Computed values

When Cr on Co's site in CoSi2 [Fm-3m] is calculated with RPBE (remark: it's magnetic in only some functionals), the local magnetic moment of the Cr defect atom, positive when parallel to the cell's total moment is 1.51 μB. We ran RPBE on Cr on Cu's site in CuAl2 [I4/mcm] (remark: it's magnetic in only some functionals) and found that its local magnetic moment of the Cr defect atom, positive when parallel to the cell's total moment is 2.20 μB. We ran PBEsol on a substitutional Cr impurity at the Si site (Cr_Si) in Si2 Ti1 [Fddd] (axes labelled so that c > b > a) (remark: it's magnetic in only some functionals) and found that its local magnetic moment of the Cr defect atom, positive when parallel to the cell's total moment is 0.00 μB. When Cr on Cu's site in Cu [Fm-3m] is calculated with RPBE, the local magnetic moment of the Cr defect atom, positive when parallel to the cell's total moment is 3.32 μB.